Computed values

compound & space group & system & functional & remark & result \\
\hline
C & Fd-3m & Sn on C's site next to a vacancy of C, charge +1, spin 1/2, about C2h symmetry, nucleus: C with 4 C at 1.54 to 1.56 Å, 4.49 Å from the atom with the most spin, mean of 4 alike & r2SCAN on HSE06 geometries & - & N↑ − N↓ in the atom's Voronoi cell 0.005 electrons \\
HfZrO4 & Pc & W on Hf's site next to a vacancy of Zr, polar orthorhombic phase, Hf and Zr in alternate (001) planes, charge -1, spin 1/2, about C1 symmetry, nucleus: Hf with 7 O at 2.01 to 2.29 Å, 2.12 Å from the atom with the most spin & DD-PBE0 on HSE06 geometries & this charge is never the stable one & N↑ − N↓ in the atom's Voronoi cell -0.009 electrons \\
silicon & - & complex of a Li interstitial defect and a substitutional Pt atom, charge 0, spin 1/2, about C1 symmetry, nucleus: Si with 4 Si at 2.34 to 2.36 Å, 3.81 Å from the atom with the most spin & DD-PBE0 on HSE06 geometries & the ground state is unsure & N↑ − N↓ in the atom's Voronoi cell 0.031 electrons \\
monoclinic HfO2 & P21/c & F on O's site next to Mg on Hf's site, charge 0, spin 1/2, on the O site with 3 Hf at a mean 2.08 Å, about C1 symmetry, nucleus: F with 1 Mg at 2.07 Å and 2 Hf at 2.14 to 2.23 Å, part of the defect, 2.72 Å from the atom with the most spin & HSE06 & this charge is never the stable one & N↑ − N↓ in the atom's Voronoi cell 0.002 electrons; atomic p spin population ρ$_p$ (PAW sphere) 0.002 electrons \\
4H-silicon carbide & - & S incorporated on the C sublattice, 4H polytype, charge +1, spin 1/2, on the hexagonal site of C, about Cs symmetry, nucleus: C with 4 Si at 1.88 to 1.89 Å, 3.56 Å from the atom with the most spin, mean of 2 alike & r2SCAN on HSE06 geometries & - & N↑ − N↓ in the atom's Voronoi cell 0.004 electrons \\
HfSiO4 & I41/amd & Si on Hf's site next to Ti on Hf's site, charge +1, spin 1/2, about C1 symmetry, nucleus: Hf with 8 O at 2.07 to 2.48 Å, 2.16 Å from the atom with the most spin & r2SCAN on HSE06 geometries & - & N↑ − N↓ in the atom's Voronoi cell -0.011 electrons \\
monoclinic ZrO2 & P21/c & C on O's site next to N on O's site, charge +2, spin 1/2, on the O site with 3 Zr at a mean 2.09 Å and the O site with 3 Zr at a mean 2.09 Å, about C1 symmetry, nucleus: C with 1 N at 1.23 Å and 2 Zr at 2.29 to 2.41 Å, part of the defect and with the most spin & r2SCAN on HSE06 geometries & - & N↑ − N↓ in the atom's Voronoi cell 0.373 electrons \\
cubic yttrium oxide & Ia$\bar{3}$ & Mn incorporated on the Y sublattice, charge -1, spin 5/2, on the Y site with 6 O at a mean 2.28 Å, about S6 symmetry, nucleus: Mn with 6 O at 2.30 Å, part of the defect and with the most spin & r2SCAN on HSE06 geometries & - & N↑ − N↓ in the atom's Voronoi cell 4.675 electrons \\
gallium phosphide & - & complex of a vacancy on the P sublattice and Si incorporated on the Ga sublattice, charge +1, spin 1/2, about Cs symmetry, nucleus: Si with 3 P at 2.29 Å, part of the defect and with the most spin & r2SCAN on HSE06 geometries & this charge is never the stable one & N↑ − N↓ in the atom's Voronoi cell 0.376 electrons \\